Simulation summary

According to r²SCAN+rVV10 with HSE06 band edges, a cubic sodium hydride (100)/cubic gallium arsenide (110) junction has a valence band offset Ev(NaH) − Ev(GaAs) of -1.95 eV and a conduction band offset Ec(NaH) − Ec(GaAs) of 1.64 eV.
At the r²SCAN+rVV10 level, cubic TbMg(110) on hexagonal palladium silicide (11-21) shows an ideal work of separation (W_sep) of 2.94 J/m², a shortest film–substrate distance of 2.61 Å and a V_CPD of -1.36 eV.
At the HSE06 with r²SCAN's spin-orbit shift level, a bilayer with carbon monofluoride on top of platinum disulfide shows a calculated bandgap of PtS2 of 2.62 eV and a calculated bandgap of CF of 4.91 eV.
According to r²SCAN+rVV10 with HSE06 band edges, a cubic zinc selenide (100)/orthorhombic Sr3P4(100) junction, fit 3 has a valence band offset Ev(ZnSe) − Ev(Sr3P4) of -1.08 eV and a conduction band offset Ec(ZnSe) − Ec(Sr3P4) of -0.235 eV.